compound & system & theory & remark & result \\
\hline
wurtzite GaN with Cr on 4.17% of the cation sites & stress-free, one quasi-random Ga46Cr2N48 cell, lowest unconstrained path found for polarization reversal in 48 formula units & r2SCAN+rVV10 & not checked against measurements & barrier height for polarization switching 112.3 meV per formula unit \\
polar orthorhombic (Pca21) Hf0.5Zr0.5O2 with Sn on 6.25% of the cation sites & (001) film at -2% biaxial strain, one quasi-random Hf15Zr15Sn2O64 cell, uniform polarization reversal through the tetragonal structure & HSE06 on r2SCAN+rVV10 geometries & not checked against measurements & barrier height for polarization switching 60.1 meV per formula unit \\
HfO₂ (Pca2₁) doped with Ti at 6.25% of the cation sublattice & (111) film, biaxial strain ε = -2%, one Hf₃₀Ti₂O₆₄ quasirandom cell, lowest-lying unconstrained +P to −P path found, 32 f.u. & r2SCAN+rVV10 & not checked against measurements & barrier height for polarization switching 26.6 meV per formula unit \\
wurtzite AlN with Zn on 16.7% of the cation sites and Si on 16.7% of the cation sites & (0001) film at +2% biaxial strain, one quasi-random Al32Zn8Si8N48 cell, uniform polarization reversal through the layered hexagonal structure & DFT (LDA) & not checked against measurements & barrier height for polarization switching 350.4 meV per formula unit; end-point energy difference of the switching path (final minus initial) at fixed dopant arrangement -0.2 meV per formula unit; P_s along c (ΔP/2) 130.5 μC cm⁻² \\
polar Pca2₁ HfO₂ with cation-site fractions of 9.38% Sc and 9.38% P & zero external stress, single Hf₂₆Sc₃P₃O₆₄ SQS cell, concerted ferroelectric switching by O migration across the cation layers via Pbcm & r2SCAN+rVV10 & not checked against measurements & barrier height for polarization switching 152.8 meV per formula unit; end-point energy difference of the switching path (final minus initial) at fixed dopant arrangement 7.4 meV per formula unit; P_s along c (ΔP/2) 75.7 μC cm⁻² \\
polar Pca2₁ HfO₂ with cation-site fractions of 6.25% Y and 6.25% P & 0 GPa, one Hf₂₈Y₂P₂O₆₄ quasirandom supercell, lowest of the unconstrained ferroelectric switching paths found, 32 formula units & HSE06 on r2SCAN+rVV10 geometries & not checked against measurements; the path passes a structure below both polar states & barrier height for polarization switching 21.9 meV per formula unit \\
noncentrosymmetric orthorhombic Pca2₁ polymorph of ZrO₂ & (101) film, ε_biax = +1%, homogeneous ferroelectric switching, layer-swapping path (polar to spacer, spacer to polar) & r2SCAN+rVV10 & not checked against measurements; another path to the same state is lower & barrier height for polarization switching 86.9 meV per formula unit \\
HfO₂ (polar orthorhombic Pca2₁) doped with Mg on 3.12% of the cation sublattice and charge-balanced by vacancies on 1.56% of O sites & (001) film, biaxial strain ε = +2%, one Hf₃₁MgO₆₃ quasirandom cell, lowest-lying unconstrained +P to −P path found, 32 f.u. & r2SCAN+rVV10 & not checked against measurements; the path passes a structure below both polar states; its saddle is one of uniform reversal & barrier height for polarization switching 17.4 meV per formula unit \\
wurtzite-structure AlN containing 16.7 at.% magnesium and 16.7 at.% titanium relative to total cations & (0001) layer under equibiaxial strain of +2%, one Al₃₂Mg₈Ti₈N₄₈ special quasi-random cell, domain-wall-free polarity inversion through the h-BN-like layered structure & DFT-r2SCAN & not checked against measurements & barrier height for polarization switching 134.0 meV per formula unit; end-point energy difference of the switching path (final minus initial) at fixed dopant arrangement -1.4 meV per formula unit; P_s along c (ΔP/2) 113.2 μC cm⁻² \\
polar Pca2₁ HfO₂ with cation-site fractions of 3.12% Mg and 6.25% Nb & zero external stress, single Hf₂₉Nb₂MgO₆₄ SQS cell, concerted ferroelectric switching by O migration across the cation layers via Pbcm & HSE06 on r2SCAN+rVV10 geometries & not checked against measurements & barrier height for polarization switching 187.8 meV per formula unit \\
polar Pca2₁ ZrO₂ with cation-site fractions of 3.12% Ga and 3.12% V & 0 GPa, one Zr₃₀GaVO₆₄ quasirandom supercell, lowest of the unconstrained ferroelectric switching paths found, 32 formula units & DFT-PBEsol & not checked against measurements & barrier height for polarization switching 11.1 meV per formula unit \\
wurtzite-structure AlN containing 4.17 at.% beryllium and 4.17 at.% zirconium relative to total cations & 0 GPa, one Al₄₄Be₂Zr₂N₄₈ quasirandom supercell, lowest of the unconstrained ferroelectric switching paths found, 48 formula units & DFT-r2SCAN & not checked against measurements & barrier height for polarization switching 78.8 meV per formula unit \\
wurtzite-structure AlN containing 8.33 at.% zinc and 8.33 at.% zirconium relative to total cations & (0001) layer under equibiaxial strain of +1%, one Al₄₀Zn₄Zr₄N₄₈ special quasi-random cell, domain-wall-free polarity inversion through the h-BN-like layered structure & HSE06 on r2SCAN+rVV10 geometries & not checked against measurements & barrier height for polarization switching 288.8 meV per formula unit \\
Hf₀.₂₅Zr₀.₇₅O₂ (polar orthorhombic Pca2₁) doped with Sc on 6.25% of the cation sublattice and charge-balanced by vacancies on 1.56% of O sites & zero stress, single Zr₂₃Hf₇Sc₂O₆₃ SQS cell, homogeneous polarization switching with polar and spacer layers interchanged & HSE06 on r2SCAN+rVV10 geometries & not checked against measurements & barrier height for polarization switching 40.7 meV per formula unit \\
Hf₀.₅Zr₀.₅O₂ (polar orthorhombic Pca2₁) doped with Sr on 3.12% of the cation sublattice and charge-balanced by vacancies on 1.56% of O sites & film orientation (111), biaxial strain +1%, one Zr₁₆Hf₁₅SrO₆₃ SQS, switching path: uniform, via tetragonal & HSE06 on r2SCAN+rVV10 geometries & not checked against measurements & barrier height for polarization switching 44.8 meV per formula unit \\
polar Pca2₁ Hf₀.₅Zr₀.₅O₂ with cation-site fractions of 3.12% Ba and 3.12% W & zero external stress, single Hf₁₅Zr₁₅BaWO₆₄ SQS cell, concerted ferroelectric switching via tetragonal geometry & DFT (LDA) & not checked against measurements; the tetragonal structure is no minimum here, so the path may pass by others & barrier height for polarization switching 46.3 meV per formula unit; end-point energy difference of the switching path (final minus initial) at fixed dopant arrangement -10.3 meV per formula unit; P_s along c (ΔP/2) 55.7 μC cm⁻² \\
wurtzite-structure AlN containing 8.33 at.% magnesium and 8.33 at.% zirconium relative to total cations & (0001) layer under equibiaxial strain of -2%, one Al₄₀Mg₄Zr₄N₄₈ special quasi-random cell, domain-wall-free polarity inversion through the h-BN-like layered structure & HSE06 on r2SCAN+rVV10 geometries & not checked against measurements & barrier height for polarization switching 465.8 meV per formula unit \\
wurtzite-structure AlN containing 16.7 at.% calcium and 16.7 at.% zirconium relative to total cations & (0001) layer under equibiaxial strain of -2%, one Al₃₂Ca₈Zr₈N₄₈ special quasi-random cell, domain-wall-free polarity inversion through the h-BN-like layered structure & HSE06 on r2SCAN+rVV10 geometries & not checked against measurements & barrier height for polarization switching 421.7 meV per formula unit \\
wurtzite-structure AlN containing 25 at.% calcium and 25 at.% tin relative to total cations & zero stress, single Al₂₄Ca₁₂Sn₁₂N₄₈ SQS, homogeneous polarization switching via the nonpolar h-BN-like phase & HSE06 on r2SCAN+rVV10 geometries & not checked against measurements & barrier height for polarization switching 216.0 meV per formula unit \\
orthorhombic Pca21 HfO₂ in which Y atoms clustered next to one another take 12.5% of the metal sites and 3.12% of the O atoms are removed to balance the charge & zero stress, Hf₂₈Y₄O₆₂ supercell, homogeneous polarization switching via the tetragonal phase & r2SCAN+rVV10 & not checked against measurements & barrier height for polarization switching 32.4 meV per formula unit; end-point energy difference of the switching path (final minus initial) at fixed dopant arrangement 18.0 meV per formula unit \\
AlN (wurtzite, overall cation-site occupancy: Mg 25%, Zr 25%, dopants only in every other basal plane) & no applied stress, Al₂₄Mg₁₂Zr₁₂N₄₈ supercell, polarization reversed uniformly by way of the layered hexagonal phase & DFT (LDA) & not checked against measurements & barrier height for polarization switching 36.4 meV per formula unit; end-point energy difference of the switching path (final minus initial) at fixed dopant arrangement 0.0 meV per formula unit; P_s along c (ΔP/2) 110.1 μC cm⁻² \\
Al/H co-substituted polar orthorhombic HfO₂, Al at 6.25% of the cation sublattice and H at 3.12% of the anion sublattice & zero external stress, single Hf₃₀Al₂O₆₂H₂ SQS cell, concerted ferroelectric switching via tetragonal geometry & DFT (LDA) & not checked against measurements; the tetragonal structure is distorted & barrier height for polarization switching 72.4 meV per formula unit; end-point energy difference of the switching path (final minus initial) at fixed dopant arrangement 36.0 meV per formula unit; P_s along c (ΔP/2) 53.1 μC cm⁻² \\
polar orthorhombic (Pca21) ZrO2 with Mg on 6.25% of the cation sites and Mo on 6.25% of the cation sites & stress-free, one quasi-random Zr28Mg2Mo2O64 cell, lowest unconstrained path found for polarization reversal in 32 formula units & DFT-PBEsol & not checked against measurements; the saddle is unconfirmed & barrier height for polarization switching 19.2 meV per formula unit \\
Pca2₁ Hf₀.₅Zr₀.₅O₂ with an uncompensated oxygen-vacancy concentration of 3.12% of the O sublattice & film orientation (111), biaxial strain +2%, one Hf₁₆Zr₁₆O₆₂ SQS, switching path: uniform, via tetragonal & DFT (LDA) & not checked against measurements; the tetragonal structure is distorted & barrier height for polarization switching 54.0 meV per formula unit; end-point energy difference of the switching path (final minus initial) at fixed dopant arrangement -3.3 meV per formula unit; P_s along c (ΔP/2) 53.8 μC cm⁻² \\